We ran linear response in r2SCAN on BiPd4Te7 (R3) and found that its electron-phonon mass enhancement parameter λ is 0.77. We ran G₀W₀@HSE06 with spin-orbit coupling on Bi2SnSe4 (R-3m) (start: HSE06) and found that its energy margin of the class assignment at the G0W0 level is 0.06 eV and its E_inv (G0W0, negative for inverted bands) is 0.06 eV. When ZnSiAs2 (Pna21) is calculated with r2SCAN+rVV10, the computed band gap is 1.30 eV. Measurements on ZnSiAs2 (chalcopyrite, I-42d) find a band gap of 1.7 eV (300 K, direct). We ran HSE06 hybrid DFT on KTlRe2O8 (I-4) and found that its computed min. direct gap is 4.62 eV.